Calculated properties

crystal & space group & case & functional & remark & result \\
\hline
SrYPt2P2 & P-3m1, no. 164 & - & r2SCAN+SOC & - & density of states within about 0.2 eV of the Fermi level 0.213 states/eV per atom \\
Hf2NbC3 & P-3m1, no. 164 & scandium-on-niobium substitution, 1 in every 4 substituted & rev-vdW-DF2 & - & density of states within about 0.4 eV of the Fermi level 0.201 states/eV per atom \\
Pu (plutonium) & Fddd, no. 70 & (010) slab, film 12.4 angstroms in thickness & PET-OMat-S (machine-learned potential) & - & surface energy 1.59 J/m2 \\
ordered Zr0.2Ti0.8Fe(110) surface & P4/mmm, no. 123 & film 6.3 angstroms in thickness & DFT-PBEsol & - & density of states within about 0.2 eV of the Fermi level 1.100 states/eV per atom; largest spin moment on one atom 1.177 μB \\
VMo3 & Fm-3m & (110) surface, 6.5 Å film & DFT-PBEsol & - & work function 4.83 eV \\
Cu8GaAl2 & P-1, no. 2 & - & vdW-DF3-opt2 & doubtful: it includes the strain energy of another functional's geometry & formation energy -0.14 eV/atom \\
CdTe (cadmium(II) telluride) & - & niobium-on-cadmium substitution, doped with 25% niobium & DFT-r2SCAN & - & lattice constant a 6.558 Å; mean distance from the doped site to its 4 nearest neighbours 2.783 Å; change in volume per atom 0.000 % \\
Ca2IrInN & P4/mmm, no. 123 & germanium-on-indium substitution, 1 in every 6 substituted & MS-B86bl & - & density of states within about 0.4 eV of the Fermi level 0.465 states/eV per atom \\
Cs2GeI4 & I4/mmm, no. 139 & neutral iodine vacancy (next to 1 Ge), 35-atom cell, chemical potentials of the pure elements & DFT-r2SCAN & doubtful & formation energy 2.33 eV \\
ZrIr6Al5(010) surface & Cmmm, no. 65 & film 12.5 angstroms in thickness & DFT-PBEsol & - & surface energy 2.43 J/m2 \\
δ′-dititanium nitride & - & silver-on-titanium substitution, 1 in every 20 substituted & DFT-HSE06 & - & density of states within about 0.4 eV of the Fermi level 0.333 states/eV per atom \\
Ti2Ni3Si4(110) surface & Cmce, no. 64 & film 9.4 angstroms in thickness & WC & - & computed band gap 0.00 eV \\